Crystal; Case; Method; Remark; Result
uncovered (0001) face of cobalt; "Si atom (in SiH; bonded to H, and to 3 Co of the surface) of the adsorbed product of the step SiH2* → SiH* + H* (earlier: SiH4 dissociates at its bond to H, then the fragment gives H to the face), surface concentration Γ = 1.19 nm⁻²"; RPBE ΔSCF on r²SCAN+rVV10 geometries; "its lab check passed, but had no case like this; the product may have lower forms"; Si 2p3/2 BE (vs. EF, one-point calibration to experiment) 99.14 eV
clean (100) surface of silicon with buckled dimers in a p(2×2) arrangement; one impact of a neutral 25 eV Ne atom, launched straight down at a 0 K slab, toward a spot 0.1 Å from the highest Si atom, on a line 0.10 Å from a top Si and 1.82 Å from another Si 1.4 Å below the top; r²SCAN molecular dynamics; "the slab is thin for this impact; one trajectory, not a mean"; max. Ne depth relative to the highest host atom (positive below, negative above) -0.86 Å